{"compound": "Hf3Ti2Cu3", "space_group": "Immm", "method": "r²SCAN", "mean atomic volume [Å3/atom]": 16.9}
{"compound": "MgIn2O4", "space_group": "Cm", "method": "r²SCAN", "mean Bader charge on magnesium atoms [e]": 1.76, "mean Bader charge on indium atoms [e]": 1.91, "mean Bader charge on oxygen atoms [e]": -1.39}
{"compound": "monoclinic Y2MgZrO6", "space_group": "P21/c, no. 14", "method": "r²SCAN", "avg. Bader vol. (Y) [Å³]": 12.5, "avg. Bader vol. (Mg) [Å³]": 4.6, "avg. Bader vol. (Zr) [Å³]": 9.7, "avg. Bader vol. (O) [Å³]": 13.8}
{"compound": "cubic Fe3PtN", "space_group": "Pm-3m, no. 221", "method": "r²SCAN + SOC", "orbital moment μL of Fe for spins parallel to the a axis [μ_B]": 0.061, "orbital moment μL of Pt for spins parallel to the a axis [μ_B]": 0.129, "orbital moment μL of N for spins parallel to the a axis [μ_B]": 0.003}
{"compound": "C20H14BN", "space_group": "P21", "method": "r²SCAN+rVV10", "density-of-states mass of conduction electrons [m0]": 5.6, "CB effective density of states at 300 K [cm^-3]": 3.4e+20, "energy separation to the next conduction band [eV]": 0.07, "mh* [m0]": 7.7, "mh* (DOS) [m0]": 4.5, "300 K effective density of valence-band states NV [cm^-3]": 2.4e+20}
{"compound": "monoclinic La2CoGa2", "space_group": "C2/m, no. 12", "method": "r²SCAN", "DOS at the Fermi level [per eV per atom]": 0.60}
{"compound": "tetragonal CuFeO", "space_group": "P4/nmm, no. 129", "method": "r²SCAN", "mean atomic volume [Å3/atom]": 10.3}
{"compound": "tetragonal La2Ni2Ga", "space_group": "P4/mbm, no. 127", "method": "r²SCAN", "imaginary part of the interband dielectric function at 0.5 eV": 79, "imaginary part of the interband dielectric function at 0.75 eV": 59, "imaginary part of the interband dielectric function at 1 eV": 35, "imaginary part of the interband dielectric function at 1.25 eV": 28, "imaginary part of the interband dielectric function at 1.5 eV": 27, "imaginary part of the interband dielectric function at 2 eV": 21}
{"compound": "monoclinic Sc6C2PS3", "space_group": "C2/m, no. 12", "method": "r²SCAN", "E_form [eV atom⁻¹]": -1.68}
{"compound": "CaAuIn5", "space_group": "P4/mmm", "method": "r²SCAN", "bulk modulus [GPa]": 53}
{"compound": "tetragonal In2SnSe", "space_group": "I-42d, no. 122", "method": "r²SCAN+rVV10", "mean atomic volume [Å3/atom]": 32.6}
{"compound": "Pd4Ag4Au", "space_group": "I4/mmm", "method": "r²SCAN", "remark": "metallic, and in good metals electrons carry most of the heat", "K/μ": 3.21, "longitudinal sound velocity [km/s]": 4.09, "shear wave velocity [km/s]": 1.92, "Debye velocity [km/s]": 2.16, "θ_Debye [K]": 254, "minimum lattice thermal conductivity [W/mK]": 0.69}
{"compound": "Nb6GaC4", "space_group": "Cmcm", "method": "r²SCAN", "unscreened plasma energy of the conduction electrons [eV]": 3.03, "lowest principal unscreened plasma frequency [eV]": 2.63, "lowest plasmon energy ħω_pl [eV]": 21.94, "solar absorptance αs (opaque) [%]": 43, "visible transmittance T_vis at a film thickness of 10 nm [%]": 22, "hyperbolic bandwidth [eV]": 0.00}
{"compound": "monoclinic CsRbAg2HfSe4", "space_group": "P2, no. 3", "method": "r²SCAN+rVV10", "E_form [eV atom⁻¹]": -1.13}
{"compound": "AuZn12Ga6", "space_group": "R-3", "method": "r²SCAN", "E_form [eV atom⁻¹]": 0.05}
{"compound": "SbTe", "space_group": "Imm2", "method": "r²SCAN+rVV10", "DOS at the Fermi level [per eV per atom]": 0.039}
{"compound": "tetragonal HfAuIn2", "space_group": "P4/mmm, no. 123", "method": "r²SCAN", "plasma frequency ωp [eV]": 5.03, "rms Fermi velocity ⟨v_F²⟩^(1/2) [×10⁵ m/s]": 7.21, "electrical resistivity times electron MFP [×10⁻¹⁶ Ω m²]": 15.3, "minimum plasma frequency [eV]": 4.91, "largest principal plasma frequency [eV]": 5.25, "resistivity–mean free path product along the best axis [×10⁻¹⁶ Ω m²]": 13.2}
{"compound": "Ta2V3Co", "space_group": "R-3m", "method": "r²SCAN", "local magnetic moment on Ta [μ_B]": 0.03, "local magnetic moment on V [μ_B]": 0.13, "local magnetic moment on Co [μ_B]": 1.12}
{"compound": "hexagonal CaZnPb", "space_group": "P63/mmc, no. 194", "method": "r²SCAN", "L* value": 83, "colour parameter a*": -3, "color parameter b*": 13, "metric chroma C*ab": 13}
{"compound": "Co2HfAl", "space_group": "Fm-3m", "method": "r²SCAN", "mean Bader charge on cobalt atoms [e]": -1.42, "mean Bader charge on hafnium atoms [e]": 1.44, "mean Bader charge on aluminum atoms [e]": 1.40}
{"compound": "tetragonal La6InBi", "space_group": "P4/mmm, no. 123", "method": "r²SCAN", "magnitude of CQ(Bi) [MHz]": 24.6, "highest NQR transition frequency for Bi [MHz]": 4.10}
{"compound": "orthorhombic ScCoIn2", "space_group": "Cmcm, no. 63", "method": "r²SCAN", "Sc 3d PDOS per atom integrated over occupied states": 1.8, "centroid of the occupied Sc 3d PDOS (EF = 0) [eV]": -1.74, "Co 3d PDOS per atom integrated over occupied states": 7.9, "centroid of the occupied Co 3d PDOS (EF = 0) [eV]": -1.83, "In 5s PDOS per atom integrated over occupied states": 1.1, "centroid of the occupied In 5s PDOS (EF = 0) [eV]": -5.86}
{"compound": "monoclinic Cs3RbV2O7", "space_group": "C2/m, no. 12", "method": "r²SCAN", "principal component of the electric field gradient at the rubidium site [×10²¹ V/m²]": 6.21, "asymmetry parameter of the electric field gradient at Rb": 0.35, "magnitude of CQ(Rb) [MHz]": 20.0, "highest NQR transition frequency for Rb [MHz]": 10.2, "principal component of the electric field gradient at the vanadium site [×10²¹ V/m²]": 3.66, "asymmetry parameter of the electric field gradient at V": 0.31}
{"compound": "monoclinic Na2Pb3PuS6", "space_group": "C2/m, no. 12", "method": "r²SCAN+rVV10", "maximum integrated spin magnetization within an atomic sphere [μ_B]": 4.10}